Computed values

Formula; Symmetry; Case; Method; Remark; Result
CaIn2I4; C2/m; -; evGW0@r²SCAN; -; calculated minimum direct band gap 3.817 eV
Al5NPAs3; Imm2; lattice parameters set to Ga5NPAs3 values; HSE; -; calculated minimum direct band gap 1.632 eV
Cu2Sc2SiGeSe8; C2; -; HSE; -; calculated minimum direct band gap 2.179 eV
InAl4AsSb4; Imm2; lattice parameters set to GaAl4AsSb4 values; evGW0@PBEsol; -; calculated minimum direct band gap 1.764 eV
Ag3LaGa2O6; C2/m; +2% [100] uniaxial strain, lateral dimensions fixed; r²SCANh+SOC; -; calculated minimum direct band gap 2.078 eV
P2-NaCoO2; P63/mmc; +4.5% shear strain between [1-100] and [0001]; B3PW91; -; calculated minimum direct band gap 4.134 eV
C10H6As4Te4; Fmmm; -; HISS; -; calculated minimum direct band gap 1.036 eV
BaLi2GeSSe3; P1; -; HSE; -; "calculated minimum direct band gap 2.517 eV; harmonic mean of the directional hole effective masses 0.782 m_0"
YbI2; Pnnm; +1.8% shear strain between [001] and [100]; r²SCANh; 4f levels left out; "calculated minimum direct band gap 4.714 eV; median optical excitation energy 8.023 eV"
Be2Zn3Se3Te2; R3m; at 1 GPa; GGA-PBEsol; -; calculated minimum direct band gap 0.896 eV
CH4P2Te; P21212; at 0.5 GPa; HSE06+D3; -; calculated minimum direct band gap 1.515 eV
Cu2InGaS4; I-42m; at 1.5 GPa; HSEsol; -; calculated minimum direct band gap 1.452 eV